Formula & Space group & Functional & Remark & net magnetization [Bohr magnetons per atom] \\
\hline
monoclinic CsMoF$_{4}$ & C2 & DFT (r2SCAN) & - & 0.00 \\
β-PdBi & - & DFT (r2SCAN) & - & 0.00 \\
triclinic Rb$_{3}$NiO$_{2}$(O$_{2}$)$_{2}$ & P1 & r²SCAN+U & - & 0.20 \\
hexagonal Li$_{2}$Ni$_{3}$Si & P6$_{3}$/mmc & DFT (r2SCAN) & - & 0.00 \\
orthorhombic cadmium hydroxide & Pna2$_{1}$ & r²SCAN+D3 & - & 0.00 \\
hexagonal TlTaTe$_{3}$ & P6$_{3}$/mmc & DFT (r2SCAN) & - & 0.00 \\
La3Y4Pd3 & P63mc & DFT (PBE) & - & 0.06 \\
monoclinic beryllium metaphosphate & C2/c & r²SCAN+rVV10 & - & 0.00 \\
orthorhombic CuFeSeS & I2$_{1}$2$_{1}$2$_{1}$ & DFT (r2SCAN) & - & 0.00 \\
monoclinic potassium amide & P2$_{1}$/m & DFT (PBE) & - & 0.00 \\
NaLiZnS2 & P3m1 & r²SCAN+rVV10 & - & 0.00 \\
cubic Ti$_{3}$TlH$_{3}$ & Pm$\bar{3}$n & DFT (r2SCAN) & - & 0.25 \\
tetragonal cesium tetrafluoroaluminate & P4/mmm & hybrid DFT (HSE06) & - & 0.00 \\
Li7N2Cl & Imm2 & r²SCANh & - & 0.00 \\
rhombohedral CeNH & R$\bar{3}$m & DFT (r2SCAN) & - & 0.00 \\
PrAuAs2 & Cmce & DFT (r2SCAN) & 4f moments left out & 0.00 \\
Fe2RuRh & Fm-3m & DFT (r2SCAN) & - & 2.25 \\
tetragonal LiBiTe$_{2}$ & I4$_{1}$/amd & r²SCAN+rVV10 & - & 0.00 \\
triclinic TlMnF$_{6}$ & P$\bar{1}$ & r²SCAN+U & - & 0.00 \\
tetragonal GdGaAl$_{3}$ & I4mm & DFT (r2SCAN) & - & 0.00 \\
orthorhombic NaCa$_{2}$SbH$_{2}$ & Cmcm & DFT (r2SCAN) & - & 0.00 \\
beta-beryllium nitride & - & hybrid DFT (HSE06) & - & 0.00 \\
monoclinic Dy$_{2}$VO$_{5}$ & P2$_{1}$/c & r²SCAN+U & 4f moments left out & 0.00 \\
monoclinic BaCa$_{2}$Br$_{6}$ & P2$_{1}$/c & r²SCAN+rVV10 & - & 0.00 \\
tetragonal LaMnCoGe$_{2}$ & I$\bar{4}$m2 & DFT (r2SCAN) & - & 0.00 \\
orthorhombic Zn$_{3}$Al$_{2}$Sb$_{2}$Te$_{3}$ & Imm2 & r²SCAN+rVV10 & - & 0.00 \\
Sr2CaUO6 & P21/c & DFT (r2SCAN) & - & 0.00 \\
tetragonal KTcO$_{2}$F & I4$_{1}$/amd & r²SCAN+rVV10 & - & 0.00 \\
hexagonal Gd$_{2}$Os$_{3}$Ir & P6$_{3}$/mmc & DFT (r2SCAN) & - & 2.27 \\
cubic GdNiBi & F$\bar{4}$3m & DFT (PBE) & - & 0.00 \\
monoclinic Lu$_{5}$Mn$_{2}$O$_{12}$ & C2/m & DFT (PBE) & - & 0.00 \\
orthorhombic La$_{2}$GdAu$_{3}$In$_{3}$ & Amm2 & DFT (r2SCAN) & - & 0.00 \\